Calculated properties

HSE06 + SOC predicts that hole carriers in ScSbSe<sub>3</sub> (R3m) has a Seebeck coefficient at 300 K (doping 1e+18 per cm³) of 426 μV/K, a Seebeck coefficient at 300 K (doping 1e+19 per cm³) of 233 μV/K, a Seebeck coefficient at 300 K (doping 1e+20 per cm³) of 88 μV/K and a Seebeck coefficient at 300 K (doping 1e+21 per cm³) of 21 μV/K. r2SCAN+U gives KV(SO4)2 (R-3) a rms displacement at 298 K (K, c) of 0.203 Å, a rms displacement at 298 K (K, perpendicular to c) of 0.140 Å, a rms displacement at 298 K (V, c) of 0.120 Å, a rms displacement at 298 K (V, perpendicular to c) of 0.075 Å, a rms displacement at 298 K (S, c) of 0.112 Å and a rms displacement at 298 K (S, perpendicular to c) of 0.083 Å. r2SCAN+rVV10 and r2SCAN gives Ag<sub>2</sub>CdSnS<sub>4</sub> (I-42m) a largest longitudinal e of 0.39 C/m², a largest longitudinal d of 10.8 pC/N, a largest shear d of 21.4 pC/N, a size of hydrostatic d of 0.0 pC/N, a largest longitudinal g of 116 mV m/N and a largest thickness coupling k2 of 1.9 %. r2SCAN + SOC gives hole carriers in AuInSnS<sub>3</sub> (Cmcm) (remark: The undoped crystal's own electrons and holes change the coefficient by 10 μV/K or more up to 10¹⁸ per cm³ at 900 K, and the second set's often at heavier doping and lower temperature too. Those values hang on the gap, and on giving electrons and holes the same relaxation time. r2SCAN usually makes a gap too narrow. HSE06 gives these bands a gap of 1.26 eV) a highest power factor over relaxation time (with a coefficient of at least 100 microvolt per K, 900 K) of 28 ×10¹⁰ W/(m K² s). DFT (r2SCAN) predicts that CaScO(BO<sub>3</sub>) (Pnma) has a strongest Raman line of 446 cm-1, a strongest Raman line percent of area of 14, a strongest Raman line efficiency of 29 ×10⁻⁹ per cm per sr, a total Raman efficiency of 200 ×10⁻⁹ per cm per sr and a mean electronic permittivity of 3.35. DFT (r2SCAN) predicts that dibarium silicide (Ba<sub>2</sub>Si) (Pnma) (at 600 K) has a frequency below which heat is carried (50%) of 29 cm-1 and a frequency below which heat is carried (90%) of 87 cm-1. r2SCAN+U predicts that Ca<sub>2</sub>FeNbO<sub>6</sub> (P2<sub>1</sub>/c) (at 300 K) has a frequency below which heat is carried (50%) of 87 cm-1 and a frequency below which heat is carried (90%) of 238 cm-1. DFT (r2SCAN) gives TiSnGeO6 (P-31c) a strongest infrared line of 317 cm-1, a strongest infrared line's intensity of 3687 km/mol, a total infrared intensity of 10459 km/mol and a highest polar longitudinal frequency of 767 cm-1.